DFT results

compound  symmetry  system  theory  remark  result
Sc2MnRh3  P-3m1  -  PBEsol+DMFT  -  largest lasting moment of a d shell in the paramagnet 3.958 μB; largest instantaneous moment of a d shell 4.059 μB
Mn₆Ge₂P  P-62m, #189  neutral V_Ge center, supercell of 27 atoms  PBEsol+DMFT  -  largest lasting moment of a d shell in the paramagnet 3.227 μB; largest instantaneous moment of a d shell 3.446 μB
Fe₂CoPt₉  P4/mmm, #123  -  PBEsol+DMFT  not the ground state  largest lasting moment of a d shell in the paramagnet 2.940 μB; largest instantaneous moment of a d shell 3.079 μB
Sc₃Ta₂NbC₆  C2/m, #12  -  PBEsol+DMFT  -  largest lasting moment of a d shell in the paramagnet 0.000 μB; largest instantaneous moment of a d shell 1.623 μB; mass enhancement of the quasiparticles 1.006
LaTiPO  P4/nmm, #129  -  PBEsol+DMFT  -  largest lasting moment of a d shell in the paramagnet 0.209 μB; largest instantaneous moment of a d shell 1.620 μB
YCr₂O₆  P-31m, #162  -  PBEsol+DMFT  -  largest lasting moment of a d shell in the paramagnet 1.315 μB; largest instantaneous moment of a d shell 2.044 μB
LaYCo2  Amm2  (010) surface, 10.0 Å film  PBEsol+DMFT  -  largest lasting moment of a d shell in the paramagnet 0.591 μB; largest instantaneous moment of a d shell 1.556 μB; mass enhancement of the quasiparticles 1.556
Ir₂CoNiAl₄  P4/mmm, #123  -  PBEsol+DMFT  -  largest lasting moment of a d shell in the paramagnet 0.341 μB; largest instantaneous moment of a d shell 1.356 μB
Fe2Co3Pd3  P-1  -  PBEsol+DMFT  -  largest lasting moment of a d shell in the paramagnet 2.501 μB; largest instantaneous moment of a d shell 2.750 μB
MnFe₂Ni₃  Amm2, #38  -  PBEsol+DMFT  -  largest lasting moment of a d shell in the paramagnet 2.587 μB; largest instantaneous moment of a d shell 3.068 μB
TiMnCo₄  F-43m, #216  -  PBEsol+DMFT  -  largest lasting moment of a d shell in the paramagnet 3.656 μB; largest instantaneous moment of a d shell 3.792 μB
Fe2Co3Ge  P-3m1  (10-10) surface, 13.8 Å film  PBEsol+DMFT  -  largest lasting moment of a d shell in the paramagnet 2.648 μB; largest instantaneous moment of a d shell 2.810 μB
Mn₂GeS₄  I4₁/amd, #141  As_S center, sublattice concentration 1/16  PBEsol+DMFT  -  largest lasting moment of a d shell in the paramagnet 2.837 μB; largest instantaneous moment of a d shell 3.162 μB
Cu₂Cr₃TaS₈  P2/m, #10  Co_Cu center, sublattice concentration 1/4  PBEsol+DMFT  not the ground state  largest lasting moment of a d shell in the paramagnet 3.060 μB; largest instantaneous moment of a d shell 3.304 μB
cubic perovskite SrFeO3  Pm-3m  K substituting for Sr, 1 in 8  PBEsol+DMFT  -  largest lasting moment of a d shell in the paramagnet 3.610 μB; largest instantaneous moment of a d shell 3.789 μB
CoCu₂  P2/m, #10  (001) slab, film 6.2 angstroms in thickness  PBEsol+DMFT  -  largest lasting moment of a d shell in the paramagnet 1.525 μB; largest instantaneous moment of a d shell 1.800 μB; mass enhancement of the quasiparticles 5.352